Simulation summary

Q: What does DFT-HSE06 give for C on O's site in α-Al2O3 [R-3c] (net spin 2 μB at charge 0 and 1 μB at charge -1) (remark: such values missed their lab check)?
A: The FWHM at 0 K of the luminescence from electron capture by a centre of charge 0 is 0.78 eV and the emission linewidth at 0 K for hole capture by the -1 charge state is 0.76 eV.